Simulation summary

Within HSE06 on r2SCAN geometries, a Zn atom (bonded to 4 O; 3.83 Å from the defect) at an O vacancy (charge 0; the missing O was bonded to 2 In and 1 Ga; nearest metals Ga at 1.6 Å, In at 1.7 Å, In at 2.2 Å, Zn at 3.8 Å and In at 3.9 Å) in amorphous multicomponent oxide with In, Ga and Zn cations in a mole ratio of 2:1:1 (remark: such values missed their lab check; a learned potential made the glass) is found to have a C_Q(⁶⁷Zn) of -17.1 MHz.